HSE06 gives BaAuNiSn2 [P4/nmm] a theoretical energy gap of 0.00 eV.